Simulation summary

Task: estimate the r²SCAN result for monoclinic Hf2Mn7 in C2, monoclinic.
Answer: partial DOS of Hf 5d states at EF per eV and Hf atom 0.89 and partial DOS of Mn 3d states at EF per eV and Mn atom 0.61

Q: What does r²SCAN give for trigonal Gd2HfN3 in P-3m1, trigonal?
A: The volume-normalised absorption cross-section of a small spherical particle in water over 400–700 nm is 11 μm²/μm³ and the volume-normalised absorption cross-section of a small spherical particle in water over 700–1350 nm is 30 μm²/μm³.